Task: estimate the PBEsol result for Rh in Fm-3m (pressure: 2.5 GPa).
Answer: a-axis length 3.769 Å, crystallographic density D_x 12.77 g cm⁻³, average nearest-neighbor distance 2.665 Å, shortest Rh–X distance (X in the first shell) 2.665 Å, longest Rh bond length in the first coordination shell 2.665 Å and ΔV/V -0.826 %
When Rh (fcc, Fm-3m) at ambient pressure is measured, a = 3.804 Å (298 K) and the density is 12.45 g/cm³.

Task: estimate the PET-OMAD-S (machine-learned potential) result for In7AlN8 in Pm (biaxially strained by +1% in the (001) plane).
Answer: average volume per atom 15.0 Å³/atom